DFT results

Crystal	Space group	Case	Theory	Remark	Result
YScAl2N4	R3m, rhombohedral	Zr-for-Y substitution, 1 out of 4	DFT (r2SCAN)	-	a 3.091 angstrom; c-axis length 30.33 angstrom; ⟨dNN⟩ (dopant site, 6-fold coordination) 2.254 angstrom; volumetric strain based on volume per atom -1.407 %
CoCuSn4	P4/mmm, tetragonal	Mn-for-Cu substitution, 1 out of 4	DFT (r2SCAN)	doubtful	a 4.442 angstrom; c-axis length 6.318 angstrom; ⟨dNN⟩ (dopant site, 8-fold coordination) 2.762 angstrom; volumetric strain based on volume per atom 1.087 %
post-perovskite MgGeO3	-	Ta-for-Mg substitution, 1 out of 6	DFT (r2SCAN)	-	a 3.168 angstrom; unit cell dimension b 9.771 angstrom; c-axis length 7.020 angstrom; ⟨dNN⟩ (dopant site, 8-fold coordination) 2.145 angstrom; volumetric strain based on volume per atom 16.20 %
Hf6Sn2Ge	P-62m, hexagonal	-	DFT (r2SCAN)	-	a 7.591 angstrom; c-axis length 3.810 angstrom; ρ 12.06 g/cm^3; average nearest-neighbor distance ⟨dNN⟩ 2.834 angstrom; shortest interatomic distance 2.676 angstrom
Ca3ScCoO6	R-3c, rhombohedral	Ni-for-Co substitution, 1 out of 4	DFT (PBEsol)	-	a 9.094 angstrom; c-axis length 10.45 angstrom; ⟨dNN⟩ (dopant site, 6-fold coordination) 1.958 angstrom; volumetric strain based on volume per atom 0.399 %
TaV2Si6	C222, orthorhombic	W-for-Ta substitution, 1 out of 4	DFT (r2SCAN)	-	a 4.633 angstrom; unit cell dimension b 7.962 angstrom; c-axis length 6.395 angstrom; ⟨dNN⟩ (dopant site, 10-fold coordination) 2.614 angstrom; volumetric strain based on volume per atom -0.750 %
Mg2Cd3S2Se3	Cm, monoclinic	Cu-for-Mg substitution (next to 1 S and 3 Se), 1 out of 6	DFT (r2SCAN)	-	a 21.84 angstrom; unit cell dimension b 4.188 angstrom; c-axis length 5.884 angstrom; ⟨dNN⟩ (dopant site, 4-fold coordination) 2.404 angstrom; volumetric strain based on volume per atom -1.515 %
HfTa3Mn8	P3m1, trigonal	-	DFT (r2SCAN)	doubtful: the cells may be in different spin or electronic states, so their differences needn't come from the stated change	a 5.007 angstrom; c-axis length 7.902 angstrom
MoSiC2	P-4m2, tetragonal	Cr-for-Mo substitution, x_Cr = 25%	DFT (PBEsol)	-	a 3.116 angstrom; c-axis length 4.713 angstrom; ⟨dNN⟩ (dopant site, 4-fold coordination) 1.992 angstrom; volumetric strain based on volume per atom -1.578 %
Sn4Si2Ge5N	Amm2, orthorhombic	distant dopant pair	DFT (r2SCAN)	-	a 11.99 angstrom; unit cell dimension b 8.434 angstrom; c-axis length 12.32 angstrom; closest separation of the N atom pair 4.521 angstrom
Fe5Pt4Pd	P2/m, monoclinic	-	DFT (r2SCAN)	-	a 4.611 angstrom; unit cell dimension b 2.735 angstrom; c-axis length 11.07 angstrom
ordered Ta0.625Nb0.375W	Cmm2, orthorhombic	Hf-for-Ta substitution (site 5 of 5), x_Hf = 20%	DFT (r2SCAN)	-	a 3.233 angstrom; unit cell dimension b 4.606 angstrom; c-axis length 36.41 angstrom; ⟨dNN⟩ (dopant site, 8-fold coordination) 2.848 angstrom; volumetric strain based on volume per atom 0.997 %
YTaGe	P4/nmm, tetragonal	-	DFT (r2SCAN)	-	a 4.030 angstrom; c-axis length 7.785 angstrom; ρ 8.998 g/cm^3; average nearest-neighbor distance ⟨dNN⟩ 2.841 angstrom; shortest interatomic distance 2.782 angstrom
MgCu2SiSSe3	Cm, monoclinic	-	hybrid DFT (HSE06)	-	a 7.930 angstrom; unit cell dimension b 7.960 angstrom; c-axis length 6.668 angstrom; ρ 4.371 g/cm^3; average nearest-neighbor distance ⟨dNN⟩ 2.281 angstrom; β (conventional cell) 126.0 degrees
Hf4S4Se3Te	P3m1, trigonal	As-for-S substitution (site 1 of 4), 1 out of 12	r2SCAN+D3(BJ)	-	a 3.712 angstrom; c-axis length 24.23 angstrom; ⟨dNN⟩ (dopant site, 3-fold coordination) 2.644 angstrom; volumetric strain based on volume per atom -1.153 %
wolframite-type GaTaO4	P2/c	H substituting for O (next to 2 Ga and 1 Ta), 1 in 16	DFT (r2SCAN)	-	a 4.583 angstrom; unit cell dimension b 5.563 angstrom; c-axis length 4.997 angstrom; ⟨dNN⟩ (dopant site, 3-fold coordination) 2.040 angstrom; volumetric strain based on volume per atom 0.152 %
CaB2GeO6	R-3, rhombohedral	Bi-for-Ge substitution, 1 out of 4	hybrid DFT (HSE06)	-	a 4.767 angstrom; c-axis length 16.10 angstrom; ⟨dNN⟩ (dopant site, 6-fold coordination) 2.183 angstrom; volumetric strain based on volume per atom 5.292 %
La3InGe	Fmmm	-	DFT (r2SCAN)	-	a 7.437 angstrom; unit cell dimension b 9.667 angstrom; c-axis length 16.69 angstrom; ρ 6.690 g/cm^3; average nearest-neighbor distance ⟨dNN⟩ 3.118 angstrom; shortest interatomic distance 2.895 angstrom
UPd2Si2	Fmmm	In substituting for Pd, 1 in 12	DFT (PBEsol)	-	a 5.688 angstrom; unit cell dimension b 5.681 angstrom; c-axis length 10.32 angstrom; ⟨dNN⟩ (dopant site, 4-fold coordination) 2.615 angstrom; volumetric strain based on volume per atom 1.723 %
Hf5Ge3	P63/mcm, hexagonal	Ni-for-Ge substitution, 1 out of 12	DFT (r2SCAN)	-	a 7.932 angstrom; c-axis length 5.553 angstrom; ⟨dNN⟩ (dopant site, 11-fold coordination) 2.879 angstrom; volumetric strain based on volume per atom -0.364 %
Zr2VTe4	C2/m, monoclinic	-	DFT (r2SCAN)	-	a 14.99 angstrom; unit cell dimension b 3.979 angstrom; c-axis length 7.042 angstrom; ρ 6.614 g/cm^3; average nearest-neighbor distance ⟨dNN⟩ 2.826 angstrom; β (conventional cell) 117.2 degrees
RhPd7	Fm-3m, cubic	Pt-for-Rh substitution, 1 out of 4	DFT (PBEsol)	-	a 7.735 angstrom; ⟨dNN⟩ (dopant site, 12-fold coordination) 2.750 angstrom; volumetric strain based on volume per atom 0.310 %
ScBiSb2Te6	R3m, rhombohedral	Pb-for-Bi substitution, 1 out of 4	r2SCAN+D3(BJ)	-	a 4.249 angstrom; c-axis length 61.87 angstrom; ⟨dNN⟩ (dopant site, 6-fold coordination) 3.196 angstrom; volumetric strain based on volume per atom -1.089 %
Ni2Mn3O8	C2/m, monoclinic	Sb-for-Ni substitution, 1 out of 8	DFT (r2SCAN)	-	a 9.530 angstrom; unit cell dimension b 5.704 angstrom; c-axis length 4.881 angstrom; ⟨dNN⟩ (dopant site, 5-fold coordination) 2.149 angstrom; volumetric strain based on volume per atom 3.811 %
ordered Sn0.25Ge0.625Si0.125	P3m1, trigonal	-	DFT (r2SCAN)	-	a 4.155 angstrom; c-axis length 13.60 angstrom
Ta5Nb2C7	R-3m	-	DFT (r2SCAN)	-	a 3.159 angstrom; c-axis length 54.18 angstrom
stannite Cu2ZnSiTe4	-	Na-for-Cu substitution, 1 out of 10	DFT (r2SCAN)	-	a 5.997 angstrom; c-axis length 12.07 angstrom; ⟨dNN⟩ (dopant site, 4-fold coordination) 2.859 angstrom; volumetric strain based on volume per atom 2.117 %
GaNbO4	C2/m	S substituting for O (site 1 of 4), 1 in 24	hybrid DFT (HSE06)	-	a 12.92 angstrom; unit cell dimension b 3.764 angstrom; c-axis length 6.653 angstrom; ⟨dNN⟩ (dopant site, 2-fold coordination) 2.255 angstrom; volumetric strain based on volume per atom 3.329 %
Cd3SnSe4	I-42m, tetragonal	Ga-for-Sn substitution, 1 out of 4	DFT (r2SCAN)	-	a 6.250 angstrom; c-axis length 12.44 angstrom; ⟨dNN⟩ (dopant site, 4-fold coordination) 2.574 angstrom; volumetric strain based on volume per atom -2.129 %
B20 RuGe	P213	Cl substituting for Ge, 25% Cl	DFT (r2SCAN)	-	a 4.941 angstrom; ⟨dNN⟩ (dopant site, 13-fold coordination) 2.897 angstrom; volumetric strain based on volume per atom 5.451 %
PtSeTe	C2/m, monoclinic	In-for-Pt substitution (next to 6 Se), x_In = 8.33%	r2SCAN+D3(BJ)	-	a 12.64 angstrom; unit cell dimension b 3.899 angstrom; c-axis length 12.46 angstrom; ⟨dNN⟩ (dopant site, 6-fold coordination) 2.722 angstrom; volumetric strain based on volume per atom 1.790 %
In3GaTeSe3	R3m, rhombohedral	Si-for-Ga substitution, 1 out of 4	r2SCAN+D3(BJ)	-	a 4.049 angstrom; c-axis length 50.43 angstrom; ⟨dNN⟩ (dopant site, 4-fold coordination) 2.452 angstrom; volumetric strain based on volume per atom 0.412 %